{"formula": "La3CuPbS7", "sg": "P6_3", "xc": "LDA", "m_e* [m0]": 0.66}
{"formula": "MoAu5", "sg": "P-62m", "case": "+2% (0001) biaxial strain, out-of-plane dimension fixed", "xc": "r²SCAN", "average nearest-neighbor distance [Å]": 2.856, "shortest Au–neighbor distance in the first coordination shell [Å]": 2.798, "distance from Au to its farthest first-shell neighbor [Å]": 2.979}
{"formula": "CsH3Zn2S2O10", "sg": "C2/m", "xc": "SevenNet-0 (machine-learned potential)", "K_0 [GPa]": 25}
{"formula": "americium oxybromide", "case": "isolated sheet, biaxially strained in plane by +0.75%", "xc": "PBEsol", "lowest ω_opt(Γ) (< 0 if imaginary) [1/cm]": 64.25}
{"formula": "H3CdSBr3", "sg": "P1", "xc": "LDA", "m_e* [m0]": 0.26}
{"formula": "Pt2S3Te", "sg": "C2/m", "xc": "r²SCAN+D3(BJ)", "density ρ [g/cc]": 8.004, "average nearest-neighbor distance [Å]": 2.432, "a-axis length [Å]": 11.16, "length of lattice vector b [Å]": 7.261, "c-axis lattice parameter [Å]": 8.170, "lattice parameter β (conventional cell) [deg]": 129.7}
{"formula": "MgHg5SeTe5", "sg": "P3m1", "case": "-2.25% uniaxial strain along [1-100], other dimensions held", "xc": "PBEsol", "remark": "doubtful: the k-mesh, or the interpolation on it, may be too coarse", "reflectance at 589 nm [%]": 37.27, "optical constant n at 589 nm": 3.294, "imaginary refractive index (589 nm)": 1.602}
{"formula": "Cd3Zn5Se4Te4", "sg": "R3m", "xc": "PBEsol", "V/N [Å3/atom]": 27.3}
{"formula": "La2Ru3CoAl4", "sg": "P-4m2", "xc": "HSE12s", "electronic DOS in a window of about ±0.2 eV centered on the Fermi energy [states/eV per atom]": 0.386}
{"formula": "ZrNbV2N4", "sg": "P4/mmm", "xc": "PET-OMat-S (machine-learned potential)", "formation energy [eV atom⁻¹]": -1.13}
{"formula": "LaHgPb", "sg": "P6_3mc", "xc": "HSE06", "electronic DOS in a window of about ±0.2 eV centered on the Fermi energy [states/eV per atom]": 0.573, "Voigt–Reuss–Hill shear modulus [GPa]": 19.08, "VRH Young's modulus [GPa]": 50.90, "second-order elastic constant C11 [GPa]": 78.86, "second-order elastic constant C12 [GPa]": 58.03, "second-order elastic constant C13 [GPa]": 31.83}
{"formula": "filled beta-cristobalite-type CsTaN2", "sg": "Fd-3m", "xc": "HSE06", "absorption edge at α = 10 μm⁻¹ [eV]": 3.269, "reflectance at 589 nm [%]": 17.25, "optical constant n at 589 nm": 2.421, "imaginary refractive index (589 nm)": 0.000, "optical constant n at 193 nm": 1.726, "imaginary refractive index (193 nm)": 0.564}
{"formula": "Ru4Co5", "sg": "I4/mmm", "xc": "r²SCAN", "electronic DOS in a window of about ±0.2 eV centered on the Fermi energy [states/eV per atom]": 0.872, "spin polarisation in the vicinity of the Fermi level [%]": -18.96, "Voigt–Reuss–Hill shear modulus [GPa]": 114.0, "VRH Young's modulus [GPa]": 292.7, "second-order elastic constant C11 [GPa]": 420.7, "second-order elastic constant C12 [GPa]": 73.56}
{"formula": "Fe2Mn3Pt2Ni", "sg": "Pmm2", "xc": "PBEsol", "spin polarisation in the vicinity of the Fermi level [%]": 19.77, "largest local spin magnetic moment μ_spin [μ_B]": 2.836}
{"formula": "Ti6IrPt", "sg": "Pm-3", "xc": "PBEsol", "V/N [Å3/atom]": 15.3}
{"formula": "NbFe3", "sg": "Pm-3m", "case": "on the lattice of VFe3", "xc": "r²SCAN", "electronic DOS in a window of about ±0.2 eV centered on the Fermi energy [states/eV per atom]": 0.861, "mean Fermi speed [10⁵ m/s]": 2.589, "spin polarisation in the vicinity of the Fermi level [%]": -93.10, "largest local spin magnetic moment μ_spin [μ_B]": 1.992}